{"formula": "BaMg₂Co", "sg": "Cmcm", "xc": "MACE-MPA-0 (machine-learned potential)", "elastic Debye temperature [K]": 259.9}
{"formula": "FeRuNi₂Au₄", "sg": "P4mm", "case": "superlattice period 1 + 1", "xc": "DFT-PBEsol", "energy of formation [eV per atom]": 0.13}
{"formula": "GeS2", "sg": "P42/nmc", "xc": "r²SCAN+D3(BJ)", "median energy of the optical transitions [eV]": 6.327}
{"formula": "Mn₂Cu₅Ni₅", "sg": "Pmc2₁", "case": "superlattice period 2 + 2", "xc": "hybrid DFT (HSE06)", "remark": "doubtful: it includes the strain energy of another functional's geometry", "energy of formation [eV per atom]": -0.01}
{"formula": "MoPt₂", "sg": "I4/mmm", "xc": "DFT (r2SCAN)", "density of states within about 0.4 eV of the Fermi level [states/eV per atom]": 0.680, "shear modulus (Hill average) [GPa]": 118.3, "Young's modulus (Hill average) [GPa]": 309.9, "elastic constant C11 [GPa]": 494.6, "elastic constant C12 [GPa]": 117.2, "elastic constant C13 [GPa]": 198.8}
{"formula": "ordered Ta₂.₅Nb₂.₅Mn", "sg": "Pmmm", "case": "superlattice period 1 + 1", "xc": "DFT (r2SCAN)", "energy of formation [eV per atom]": 0.06}
{"formula": "Sr₃Pb₃Sn₂O₂", "sg": "R3̄m", "case": "superlattice period 2 + 2", "xc": "HISS", "volume [Å³ per atom]": 26.3}
{"formula": "FePtCo₂Mn₄Pd₄", "sg": "P1", "case": "superlattice period 2 + 2", "xc": "MACE-MPA-0 (machine-learned potential)", "remark": "not the ground state", "elastic Debye temperature [K]": 315.9}
{"formula": "gallium orthovanadate", "sg": "I4̄", "xc": "MS0", "mean electron mass [electron masses]": 3.00}
{"formula": "HfZrFe₇", "sg": "C2/m", "case": "superlattice period 2 + 2", "xc": "DFT-PBEsol", "mean distance from Zr to its 16 nearest neighbours [Å]": 2.874, "mean distance from Hf to its 16 nearest neighbours [Å]": 2.869}
{"formula": "PdCuSe₄", "sg": "P2/m", "xc": "optB88-vdW", "remark": "doubtful: it includes the strain energy of another functional's geometry", "energy of formation [eV per atom]": -0.16}
{"formula": "Sc₂RuCu", "sg": "Fm3̄m", "xc": "hybrid DFT (HSE06)", "density of states within about 0.4 eV of the Fermi level [states/eV per atom]": 0.449}
{"formula": "Pt₂CuAl₃", "sg": "Cmmm", "xc": "rMS-RPBEl", "remark": "doubtful: it includes the strain energy of another functional's geometry", "energy of formation [eV per atom]": -0.80}
{"formula": "β-cobalt metal", "xc": "DFT-PBEsol", "mean distance to the nearest neighbour [Å]": 2.450, "lattice constant a [Å]": 3.464, "mean distance from Co to its 12 nearest neighbours [Å]": 2.450, "experiment": "a = 3.545 Å (α, fcc, above 422 C)"}
{"formula": "NbVSe4", "sg": "R3m", "case": "1 + 1 superlattice", "xc": "rev-vdW-DF2", "energy of formation [eV per atom]": -0.78}
{"formula": "Mg₂Cd₂CoCu₃", "sg": "P4/mmm", "case": "superlattice period 2 + 2", "xc": "r²SCAN-L", "remark": "doubtful: differences from other cells or methods may come from unequal k-meshes, smearings or other settings", "largest spin moment on one atom [μB]": 1.420}